DFT results

At the VASP (PBEsol) level, MoS2 doped to 10^19.47 cm⁻³ with tantalum and grown at 1100 °C with the anion chemical potential a fraction 0.6 of the way from the anion-poor to the anion-rich limit shows a log₁₀(p/cm⁻³) of 19.00, a log₁₀ of the solubility C_sol in cm⁻³ of 21.03 and a dopant supersaturation of -1.02 eV.